Simulation summary

Li5V3O8 in No. 12; r²SCAN+U; formation energy: -2.5 eV/atom
FeCoBe in No. 107; r2SCAN; formation energy: -0.1 eV/atom
Sr2HfO4 in No. 138; r2SCAN; formation energy: -3.4 eV/atom
AlCr(BO3)2 in No. 12; r2SCAN; formation energy: -2.7 eV/atom
Cu3GaTe4 in Pmn21; r2SCAN; formation energy: -0.2 eV/atom
SiC in P63/mmc; r²SCANh; formation energy: 0.1 eV/atom [lab value: SiC (cubic, beta, F-43m): formation enthalpy -65.3 kJ/mol (298.15 K)]
beryllium silicon nitride in No. 92; HSE06; formation energy: -1.3 eV/atom
Pd2S3 in Pmmn; r²SCAN+rVV10; formation energy: -0.3 eV/atom
Zr2SiAsSe2 in No. 115; rev-vdW-DF2; formation energy: -1.1 eV/atom
CoNiCu2 in No. 187; r2SCAN; formation energy: 0.1 eV/atom
Cs4Cd2GeSiTe8 in Cc; r²SCAN+rVV10; formation energy: -0.8 eV/atom
calcium gallate in No. 62; PBEsol; formation energy: -2.3 eV/atom
In4Ta4O3(CN2)F16 in No. 99, NSP calculation; HSE06; formation energy: -2.6 eV/atom
Al5O3N3 in No. 25; r2SCAN; formation energy: -2.3 eV/atom
AcBi2 in No. 63; r²SCAN+rVV10; formation energy: -0.8 eV/atom
As2Te2Se in No. 166; r²SCAN+D4; formation energy: 0.0 eV/atom
VBO4 in No. 13; r2SCAN; formation energy: -2.5 eV/atom
LiAlSiTe4 in No. 6; r2SCAN; formation energy: -0.5 eV/atom
Sn2TeI2 in No. 166; r²SCAN+rVV10; formation energy: -0.4 eV/atom
Zn3Mn4GeN8 in No. 160; r2SCAN; formation energy: -0.3 eV/atom
Ca2Re8BeB7 in No. 8; r2SCAN; formation energy: -0.3 eV/atom
ScZrN2 in P4/nmm; r2SCAN; formation energy: -2.1 eV/atom
Ba8Zr7TiO24 in Pm-3m; r2SCAN; formation energy: -3.6 eV/atom
ordered Hf0.5Zr0.5Se in No. 187; r2SCAN; formation energy: -1.4 eV/atom